First-principles data

amorphous InGaZnO_x (In/Ga/Zn molar ratio 3/1/2), O atom (bonded to 3 In and 1 Zn; 3.26 Å from the defect) at interstitial H (charge -1; as a hydroxyl; nearest metals In at 2.4 Å, In at 2.5 Å, Ga at 2.6 Å, Zn at 2.7 Å and Zn at 2.8 Å)
functional: r²SCAN
remark: such values missed their lab check; a learned potential made the glass; metals trap two of the electrons, and in HSE06 such forms are almost never as stable as charge +1
quadrupole coupling C_Q of ¹⁷O: -1.87 MHz
field-gradient asymmetry η: 0.35

reaction of [Ce(H2O)8]³⁺ with C5H7O2⁻ in water to give [Ce(C5H7O2)(H2O)7]²⁺ and H2O, ligand, in any protonation state: acetylacetonate
functional: ωB97M-V/SMD//B3LYP-D4 with no outer waters
remark: this method missed its lab check; the method's mean absolute error on like measurements is 8.1 log units
log10 of the binding constant at 25 °C: 14.3
standard Gibbs energy of reaction at 25 °C: -81.7 kJ/mol

cubic BAs [No. 216], Hf substitutional on B (Hf_B), charge +1, Hf relaxed off the site, no free-carrier scattering, 1e20 defects/cm³
functional: r2SCAN + T-matrix and Boltzmann transport
remark: this method missed its lab check on dopants that give free carriers
lattice thermal conductivity at 300 K (with only the defect's mass change): 121 W/(m K)
lattice thermal conductivity at 300 K (with only the defect's force-constant change): 113 W/(m K)

amorphous Ga2O3, Ga atom (bonded to 5 O; 3.31 Å from the defect) at interstitial H (charge +1; as a hydroxyl; nearest metals Ga at 2.4 Å, Ga at 2.5 Å, Ga at 3.0 Å, Ga at 3.3 Å and Ga at 3.4 Å)
functional: HSE06 on r2SCAN geometries
remark: such values missed their lab check; a learned potential made the glass
quadrupole coupling C_Q of ⁷¹Ga: 17.9 MHz

dissociation C2H4O2S ⇌ C2H3O2S⁻ + H⁺ in water, ligand, in any protonation state: thioglycolate
functional: ωB97M-V/SMD//B3LYP-D4 with 12 explicit outer waters
remark: the method's mean absolute error on like measurements is 1.1 log units
pKa at 25 °C: 4.8
standard Gibbs energy of reaction at 25 °C: 27.5 kJ/mol

intermediate of the gas-phase addition Ta((CH3)3CN)(N(CH3)2)3 + BH3 → TaH(BH2NC(CH3)3)(N(CH3)2)3, singlet, with both the old and the new bonds
functional: PBE0-D3(BJ)//ωB97X-D3(BJ)
remark: not checked against measurements
enthalpy at 298 K relative to the separated reactants: -182.8 kJ/mol

β-Si3N4(0001) surface with 6.0 NH2/nm² and 6.0 NH/nm², reaction N-SiH(NMe2)2* + NH2 → N-Si(NMe2)2* + NH3 (hydrogen abstraction by a radical; following N-H* + SiH(NMe2)3 → N-SiH(NMe2)2* + HNMe2; the grafted Si is bonded to one NH of the surface), 1.50 nm² cell
functional: HSE06-D3(BJ)//r2SCAN+rVV10
calculated gap of the thin slab with its surface states (before the step): 4.17 eV
highest occupied level of the slab (before the step, relative to vacuum): -5.00 eV
lowest unoccupied level of the slab (before the step, relative to vacuum): -0.83 eV
calculated gap of the thin slab with its surface states (after the step, with any gaseous product gone): 2.71 eV
highest occupied level of the slab (after the step, with any gaseous product gone, relative to vacuum): -4.30 eV
lowest unoccupied level of the slab (after the step, with any gaseous product gone, relative to vacuum): -1.59 eV

elementary step NH2* + * → NH* + H* on Mo(110)
functional: r2SCAN+rVV10//rev-vdW-DF2
remark: not checked against measurements
reaction energy (each species adsorbed separately): -1.03 eV

Rh adatom on a free-standing 1H-TaS2 monolayer containing a single top-layer S vacancy, at the transition state for passing through
functional: rev-vdW-DF2
deformation energy of the sheet: 3.47 eV

Co(0001) (clean surface), ordered monolayer of the alcohol C4H10O (R-OH → RO* + ½ H2, R = butyl), 3.81 molecules per nm², 1 per cell
functional: BEEF-vdW on rev-vdW-DF2 geometries
remark: this kind of calculation missed its lab check; such changes were mostly too negative
change in work function on coating: -1.69 eV

monoclinic HfO2 [P21/c], C on O's site, charge +3, at a 3-fold site of O, C1 symmetry, local vibrational mode: the 2nd highest of 2, an asymmetric O-C-O stretch
functional: r²SCAN
remark: its lab check passed, but had no case like this
harmonic wavenumber: 927 cm-1
harmonic wavenumber (¹³C in place of ¹²C at the defect's C): 904 cm-1
harmonic wavenumber (¹⁸O in place of ¹⁶O at an O 1.41 Å from the defect's C): 913 cm-1

O_i in a-In-Ga-O (In:Ga = 2:1), at a site where it rests at charge 0 as a peroxide ion, with O bonded to In at 2.26 Å, In at 2.35 Å, and O bonded to Ga at 1.93 Å, In at 2.21 Å, In at 2.40 Å
functional: DD-PBE0
remark: a learned potential made the glass; not checked against measurements, and a related check on crystals missed; a single hole may be bound too weakly; one site in one model
transition level below conduction band (0/-1): 1.41 eV
transition level above valence band (0/-1): 1.93 eV

gas-phase oxidative-addition reaction [Ir(acac)(CO)] + SiH2Cl2 → [Ir(SiH2Cl)(acac)Cl(CO)], acac: acetylacetonate
functional: ωB97X-D3(BJ)
reaction entropy at 298 K and 1 bar: -174.2 J/(mol K)
zero-point contribution to the reaction enthalpy: 3.4 kJ/mol

amorphous SiO2 with 4.1×10¹⁴ OH/cm², reaction CH3O3S* + H2O → MeSO3H + OH* at a full inhibitor layer of methanesulfonic acid (bound by MeSO3H + OH* → CH3SO3* + H2O; 3.4 per nm²), 1.45 nm² cell, gas at 10 Pa
functional: transition-state theory on rev-vdW-DF2//r2SCAN+rVV10
remark: r2SCAN+rVV10 missed its lab check on layers' densities and losses; one patch of a glass that a learned potential made; the slab has a lower form
Arrhenius activation energy of the reaction from the adsorbed state (250 °C): 0.88 eV
log10 of the rate constant of the reaction from the adsorbed state in s⁻¹ (250 °C): 2.1
log10 of the reverse rate constant in s⁻¹ (250 °C): 6.8
log10 of the reaction probability per collision (250 °C): -9.1

the aqueous cleavage of the Ga-O bond of Ga(OH)2(H2O)-OSn(OH)3 (a cluster model of an oxide of In, Ga, Zn or Sn, such as IGZO or ITO) by F⁻, 3 further explicit waters, etchant at 1 mol/L, a path on which the metal first binds the new group
functional: PBE0-D3(BJ)/SMD//B3LYP-D4
remark: this method missed its lab check; the change with temperature is unreliable; the metal has fewer neighbors than in many solids, so may react far more easily than its film; the metal may hold too few waters; ωB97M-V's barriers on metals are below measured ones; forms with a further bridge, which can be much lower, were left out
log10 of the Eyring rate per bond in s⁻¹ (80 °C, 1 mol/L of etchant): 9.6

elementary step HCHO* + * → HCO* + H* on Ni(111)
functional: RPBE//rev-vdW-DF2
remark: not checked against measurements
reaction energy (each species adsorbed separately): -0.35 eV

tetragonal PbTiO3, H substitutional on O (H_O), on the 1b site with 1 Ti neighbours at a mean 1.76 Å
functional: HSE06
distance from the H atom to its nearest neighbour, Ti (charge +1): 1.81 Å
displacement of the H atom from the lattice site (charge +1): 0.22 Å
distance from the H atom to its nearest neighbour, Ti (charge 0): 1.90 Å
displacement of the H atom from the lattice site (charge 0): 0.03 Å

hydroxylated MgO(111), with 13.1 bridging OH per nm², band of the O-H stretch of OH bonded to three Mg (6 modes per cell) at the reacting site before the step O-H* + MoO2Cl2 → O-MoO2Cl* + HCl, 0.9 nm² cell
functional: r2SCAN+rVV10
remark: such values missed their lab check in r2SCAN+rVV10
harmonic wavenumber (intensity-weighted mean): 3903 cm-1
anharmonic wavenumber (Morse estimate): 3715 cm-1
harmonic wavenumber with D in place of H: 2842 cm-1

amorphous phase of InGaZnO4 (3 K/ps quench), O atom (bonded to 1 In and 2 Ga; 3.32 Å from the defect) at interstitial H (charge -1; as a hydroxyl; nearest metals Ga at 2.4 Å, Ga at 2.5 Å, Zn at 2.5 Å, Ga at 2.8 Å and In at 2.8 Å)
functional: r²SCAN
remark: not checked against measurements; a learned potential made the glass; the structure isn't a minimum in HSE06; metals trap two of the electrons, and in HSE06 such forms are almost never as stable as charge +1; includes a lasting rearrangement of the glass; without the cell's charged background, about 0.2 eV higher per unit of positive charge; with the core hole its sign may differ
initial-state O 1s binding-energy shift (relative to its element's mean in the defect-free film): -0.21 eV
initial-state O 1s binding-energy shift (relative to the same atom without the defect): 0.06 eV

amorphous InGaZnO_x (In/Ga/Zn molar ratio 4/2/3), O atom (bonded to 1 In and 3 Zn at 1.91 to 2.13 Å), defect-free, quenched sample 1
functional: r²SCAN
remark: such values missed their lab check; a learned potential made the glass
quadrupole coupling C_Q of ¹⁷O: -2.37 MHz
field-gradient asymmetry η: 0.22

B_Al–Sc_Al defect pair at the (21-30) 180° domain wall in wurtzite AlN, an IDB* with a kink every 2½ cells, whose step moves those kinks, charge 0, defect at (0.333, 0.667, 0) and (-0.333, 0.333, -0.5) of the non-polar parent's cell, one defect per 82 Å² of wall
functional: LDA on r2SCAN+rVV10 geometries
remark: not checked against measurements
binding energy to the wall (positive if they attract): 0.153 eV
size of its energy difference between the two domains: 0.088 eV

Si(100)-(2×1), with one Cl on each dimer atom, reaction Ge2H6 → GeH2(GeH3)* + H* (opening one of the surface's Si-Si bonds), 1.18 nm² cell, gas at 10 Pa
functional: transition-state theory on r2SCAN+rVV10
remark: this method missed its lab check on sticking probabilities; a lower path may exist; with estimated vibrations
log10 of the prefactor of the reaction from the adsorbed state in s⁻¹ (250 °C): 11.4
log10 of the rate constant of the reaction from the adsorbed state in s⁻¹ (250 °C): -8.9

bulk InAs (F-43m) in which P substitutes for 6.25% of the As (N_P = 1.1×10²¹ cm⁻³), periodic array of neutral dopants, at the undoped r2SCAN+rVV10 lattice, no spin-orbit coupling
functional: TASK on r2SCAN geometries
remark: the same calculation in HSE06 missed its lab check
calculated change in the band gap on doping (between the host-like band edges): 0.030 eV

Ru(0001) with an adatom, reaction Ru(acac)2* + Hacac(g) → Ru(acac)3* + 0.5 H2(g) at the added Ru atom (originally bonded to 3 Ru), 1.57 nm² cell
functional: RPBE//r2SCAN+rVV10
remark: not checked against measurements; crowded by its periodic images; its electronic state is in doubt
reaction energy of the ligand's uptake: 1.14 eV

Au2ScAl [No. 225], r2SCAN structure
functional: r2SCAN + spin-orbit coupling
mean Fermi velocity: 8.05 ×10⁵ m/s

Mo(NH)F2 adsorbed on Mo/N-terminated β-Mo2N(001)
functional: rev-vdW-DF2
remark: this method missed its lab check
formation energy (against Mo(s), HF(g), NH3(g) and H2(g)): -2.81 eV

wurtzite AlN, P interstitial (P_i), charge -1, no free-carrier scattering, 1e20 defects/cm³, averaged over directions
functional: PBEsol (partly with r2SCAN force constants) + T-matrix and Boltzmann transport
remark: the same calculation in r2SCAN missed its lab check on dopants that give free carriers; the defect's scattering is probably a little low
lattice thermal conductivity at 300 K (free paths limited by boundaries to 20 nm): 23.6 W/(m K)
lattice thermal conductivity at 300 K (free paths limited by boundaries to 100 nm): 41.5 W/(m K)
lattice thermal conductivity at 300 K (free paths limited by boundaries to 1000 nm): 56.7 W/(m K)

CuAu-ordered GaAlAs2 [No. 115], Cr substitutional on Ga (Cr_Ga), an ordered alloy
functional: HSE06
remark: this method missed its lab check on levels
emission width at 300 K (electron capture at charge 0): 0.22 eV

Ga-Zn-O in the amorphous phase (Ga:Zn at. ratio 1:1), Zn atom (bonded to 4 O; 3.13 Å from the defect) at interstitial H (charge -1; as H on metal; nearest metals Ga at 1.6 Å, Ga at 2.2 Å, Ga at 3.0 Å, Zn at 3.1 Å and Zn at 3.3 Å)
functional: HSE06 on r2SCAN geometries
remark: such values missed their lab check; a learned potential made the glass; usually not the lowest form at this charge
quadrupole coupling C_Q of ⁶⁷Zn: -12.7 MHz

van der Waals stack of 3 MoSe2 monolayers in AbA/BcB/AbA registry, sites lettered from the bottom, anions in capitals, in an applied vertical field D/ε0, positive upward, atoms held fixed, steps are vacuum above minus below, without the applied field's own drop
functional: rev-vdW-DF2
remark: not checked against measurements
electrostatic potential step at -2 V/nm: -3411.6 mV
electrostatic potential step at -1 V/nm: -1709.7 mV
electrostatic potential step at -0.4 V/nm: -683.9 mV
electrostatic potential step at 0 V/nm: 0.0 mV
electrostatic potential step at 0.4 V/nm: 683.9 mV
electrostatic potential step at 1 V/nm: 1709.7 mV

aqueous cleavage of the Y-O bond of Y(OH)2(H2O)-OSi(OH)3 (a cluster model of a silicate of Y) by water, 3 further explicit waters, in pure water, hydrolysis
functional: ωB97M-V/C-PCM//B3LYP-D4
remark: this method missed its lab check; the change with temperature is unreliable; the metal has fewer neighbors than in many solids, so may react far more easily than its film; the metal may hold too few waters; ωB97M-V's barriers on metals are below measured ones; forms with a further bridge, which can be much lower, were left out
log10 of the Eyring rate per bond in s⁻¹ (80 °C, in pure water): 2.1
log10 of the Eyring rate per bond in s⁻¹ (160 °C, in pure water): 3.9

isolated slab with 2 metal-atom layers built from bulk P42/nmc ZrO2 in the (110) orientation, indexed on a 3.6 × 3.6 × 5.2 Å cell, with 2 × (O replaced by 2 F) on each face per 26 Å² cell
functional: LDA on r2SCAN+rVV10 geometries
remark: not checked against measurements; the film left that phase as it relaxed, and what it became depends on the search
excess energy per surface area (mean of both faces, relative to the crystal and free HF and H2O at 0 K): -1.517 J/m²
energy relative to the bulk monoclinic (P21/c) phase and free HF and H2O at 0 K: -1197.9 meV per cation
magnitude of the difference between its faces' vacuum levels: 0.00 eV